{"formula": "Ag-Cu-Ni-Al compound AgCu3Ni2Al2", "sg": "Pmm2, orthorhombic", "xc": "SevenNet-l3i5 (machine-learned potential)", "volume [Å³/atom]": 13}
{"formula": "Cs2SnBr3Cl3", "sg": "R-3m", "case": "2 + 2 superlattice", "xc": "GGA-PBEsol", "formation energy [eV/atom]": -1.5}